First-principles data

When an In atom (with a share of the trapped electrons; neighbours O at 2.15, 2.16, 2.30, 2.37 and 2.48 Å; nearest metal In at 2.82 Å; 2.36 Å from the defect) at interstitial H (charge -1; as a hydroxyl; nearest metals In at 2.4 Å, Zn at 2.5 Å, In at 2.5 Å, In at 2.8 Å and In at 2.9 Å) in amorphous In-Ga-Zn oxide (In:Ga:Zn = 4:1:1) is calculated with LAK ΔSCF on r2SCAN geometries (remark: not checked against measurements; a learned potential made the glass; metals trap two of the electrons, and in HSE06 such forms are almost never as stable as charge +1; includes a lasting rearrangement of the glass; without the cell's charged background, about 0.2 eV higher per unit of positive charge), the ΔE_B(In 3d) with respect to the pristine-film In average is -0.23 eV.

When Pt at an interstitial site (Pt_i) in hexagonal La2O3 is calculated with HSE06 (remark: a lower state may be missing; spin-orbit coupling matters here, and is left out; less sure for a partly filled d or f shell; r2SCAN misplaces the host's 4f levels; the host's gap may be too narrow; this method missed its lab check), the (4+/2+) CTL above the VBM is 1.56 eV, the (4+/2+) CTL below the CBM is 3.72 eV, the (2+/0) CTL above the VBM is 2.43 eV and the (2+/0) CTL below the CBM is 2.84 eV.

We ran rev-vdW-DF2 on a (211) slab of Al-Ti compound Al3Ti (space group I4/mmm) (outer planes as cut: Al/Al/Al/Ti at depths of 0.0/0.4/0.8/1.3 Å, axes: 3.8 × 3.8 × 8.6 Å) (remark: not checked against measurements) and found that its work function is 4.38 eV.

When gaseous SbFCl (name: chlorofluoroantimony) is calculated with ωB97X-D3(BJ), the ω_1 (harmonic, 3 modes in ascending order) is 170 cm-1, the ω_2 (harmonic, 3 modes in ascending order) is 392 cm-1 and the ω_3 (harmonic, 3 modes in ascending order) is 628 cm-1.

When F on O's site in amorphous InGaZnO4 (cooled at 270 K/ps) (charge -1, as a fluoride ion, with two electrons trapped near it, with F bonded to Ga at 1.92 Å, Zn at 2.08 Å) is calculated with r²SCAN (remark: a learned potential made the glass; in a larger cell the conduction band may take its electrons), the highest defect-mode frequency in the harmonic, fixed-host approximation is 416 cm-1 and the Bader partial charge on that fluorine is -0.82 e.

When aqueous-phase scission of the tungsten–oxygen bond in WO2(OH)-OWO2OH (a molecular model for WO3) by the OH⁻ ion (3 additional explicit water molecules, 1 M etchant, hydrolysis) is calculated with PBE0-D3(BJ)/SMD//B3LYP-D4 (remark: this method missed its lab check; the metal has fewer neighbors than in many solids, so may react far more easily than its film; the metal may hold too few waters; ωB97M-V's barriers on metals are below measured ones; forms with a further bridge, which can be much lower, were left out), the Gibbs free energy barrier at 25 °C (largest rise from the reactants or any preceding minimum) is 32.1 kJ mol⁻¹ and the log₁₀(k_TST/s⁻¹) per bond (25 °C, [etchant] = 1 M) is 7.2.

When the reaction Mo((CH3)3CN)2Cl2* + BH2* → Mo((CH3)3CN)2Cl* + BH2Cl* on Mo(110) is calculated with r2SCAN+rVV10//rev-vdW-DF2 (remark: this method puts whole depositions too far uphill), the reaction energy relative to isolated adsorbed species, without coadsorbate interactions is 0.87 eV.

When H in place of O at the 180° domain wall on (010) in polar orthorhombic (Pca21) HfO2 (with the tetragonal pattern kept and the polar layers in register, charge +1, defect at (0.25, 0.75, 0.25) of the non-polar parent's cell, 3-fold O site, one defect per 53 Å² of wall) is calculated with PBEsol on r2SCAN+rVV10 geometries (remark: not checked against measurements; uncorrected for its images' field, which can attract the wall), the binding energy between defect and domain wall, E_b > 0 for attraction is 0.041 eV and the absolute energy difference between the two domains is 0.006 eV.